With r2SCAN+rVV10 with HSE06 band edges, we obtain for a carbon interstitial defect in monoclinic Bi1 Sb1 Te3 in P2/m, no. 10 (ordered alloy, chemical potentials referenced to the elemental phases) (remark: an unsure finite-size correction; a lower state may be missing; not checked against measurements) a defect formation enthalpy with the Fermi energy at midgap of 3.75 eV and a stable charge state q at midgap E_F of -2 e.
With r2SCAN+rVV10, we obtain for the band of the O-H stretch of OH bonded to Hf (one mode per cell) at the reacting site before the step O-H* + MoF6 → O-MoF5* + HF on hydroxylated m-HfO2(-111) surface (OH coverage: 2.3 nm⁻² terminal, 2.3 nm⁻² bridging) (supercell cross-section 1.3 nm²) (remark: such values missed their lab check in r2SCAN+rVV10; other bonds also changed, which the equation doesn't show) a harmonic wavenumber of 3808 cm⁻¹, an anharmonic frequency (Morse estimate) of 3622 cm⁻¹ and a harmonic vibrational frequency upon H-to-D isotopic substitution of 2771 cm⁻¹.